Computed values

Calculations on NbHf₅C₆ [C2/m] with r2SCAN meta-GGA yield a bulk modulus of 258 GPa.

With r²SCAN+rVV10, we obtain for Co2ZnB [C2/m] a bulk modulus of 197 GPa.

With r2SCAN meta-GGA, we obtain for ZrAgRbS₃ [P2₁/m] a bulk modulus of 35 GPa.

With r2SCAN meta-GGA, we obtain for Sc3N2 [R-3m] a bulk modulus of 123 GPa.

With r2SCAN meta-GGA, we obtain for AuIr7N16 [P1] a bulk modulus of 331 GPa.

Calculations on skutterudite Ru₄CeP₁₂ with r2SCAN meta-GGA yield a bulk modulus of 174 GPa.

With r²SCAN+D4, we obtain for telluronevskite (Bi3TeSe2) [P-3m1] a bulk modulus of 32 GPa.

Calculations on ZnNa₂Si₂O₆ [Fdd2] with r2SCAN meta-GGA yield a bulk modulus of 62 GPa.

Calculations on CdAg₂GeTe₂Se₂ [C2] with r2SCAN meta-GGA yield a bulk modulus of 45 GPa.

Calculations on TiPdCu2 [Pmmn] with r²SCAN+rVV10 yield a bulk modulus of 174 GPa.

With r²SCAN+rVV10, we obtain for Pd₂Te [Pnma] a bulk modulus of 120 GPa.

With r2SCAN meta-GGA, we obtain for ZnLa₂Si [P2₁/m] a bulk modulus of 54 GPa.

With r2SCAN meta-GGA, we obtain for LuAlB4 [Cmmm] a bulk modulus of 188 GPa.

Calculations on Ta3Ag2N [P4132] with r2SCAN meta-GGA yield a bulk modulus of 223 GPa.

Calculations on Ti3SnO8 [Cmmm] with r²SCAN+rVV10 yield a bulk modulus of 233 GPa.

Calculations on HfBa₂O₄ [I4/mmm] with r2SCAN meta-GGA yield a bulk modulus of 120 GPa.